Simulation summary

Calculations on the reaction Ru(CH3)Cp(CO)2* + O* → Ru(CH2)Cp(CO)2* + OH* on Ru(0001) with harmonic transition-state theory on r2SCAN+rVV10//rev-vdW-DF2 (remark: the same calculation in rev-vdW-DF2 missed its lab check on barriers) yield a log10 of the forward rate constant in s⁻¹ (200 °C, per site at unit coverages) of -0.6, a log10 of the forward rate constant in s⁻¹ (300 °C, per site at unit coverages) of 1.8, a log10 of the forward rate constant in s⁻¹ (400 °C, per site at unit coverages) of 3.4 and a log10 of the backward rate constant in s⁻¹ (300 °C, per site at unit coverages) of 1.6.
With harmonic transition-state theory on rev-vdW-DF2, we obtain for Al(CH3CH(CH3)O)(C2H5)2* → Al(C2H5)2* + CH3CH(CH3)O* on the Al-terminated γ-TiAl(110) surface (remark: this method missed its lab check on barriers; a reactant or product has no intact minimum) a log10 of the forward rate constant in s⁻¹ (200 °C) of 4.8, a log10 of the forward rate constant in s⁻¹ (300 °C) of 6.2, a log10 of the forward rate constant in s⁻¹ (400 °C) of 7.3 and a log10 of the reaction probability per collision from the gas (300 °C) of 0.0.